First-principles data

r2SCAN+rVV10 run on pristine Cu(111), surface Cu atom (bonded to 9 Cu, and to Cl and Mo of the adsorbate; 0.2 Å above the adsorbate-free surface's top heavy atom; one of 2 alike) beside the adsorbed product of the step MoO2Cl2 → MoOCl2* + O*, at a coverage of 1.14/nm² (remark: not fully relaxed in its magnetic state; the product may have lower forms) finished: shortest bond length Cu-Cu = 2.48 Å, longest bond length Cu-Cu = 2.62 Å, bond length Cu-Cl (to the adsorbate) = 2.45 Å, bond length Cu-Mo (to the adsorbate) = 3.12 Å